Simulation summary

Compound, System, Functional, Remark, Result
amorphous HfO2 with 6.7 F/nm², "ligand transfer F* + SiHCl(CH3)2 → Cl* + SiHF(CH3)2, which hands Cl to a top Hf atom (originally bonded to 5 F and 1 O), cell area 1.19 nm²", ωB97M-V//r2SCAN+rVV10, "not checked against measurements; one patch of a glass that a learned potential made; the surface is metastable, as it has a lower form", energy of the most strongly bound state found (relative to the separated reactants) -1.31 eV; reaction energy (from the most strongly bound state found to the separated products) 1.15 eV
GaF3(01-12) at its fivefold site, "ligand transfer F* + SiCl(CH3)3 → Cl* + SiF(CH3)3, which hands Cl to a top Ga atom (originally bonded to 5 F), 2.01 nm² cell", rev-vdW-DF2//r2SCAN+rVV10, not checked against measurements, energy of the most strongly bound state found (relative to the separated reactants) -1.91 eV
(100) face of β-ZrF4, "ligand transfer F* + Ga(NMe2)3 → NMe2* + GaF(NMe2)2, which hands NMe2 to a top Zr atom (originally bonded to 6 F), cell area 1.54 nm²", rev-vdW-DF2//r2SCAN+rVV10, not checked against measurements, energy of the most strongly bound state found (relative to the separated reactants) -1.98 eV; reaction energy (from the most strongly bound state found to the separated products) 1.93 eV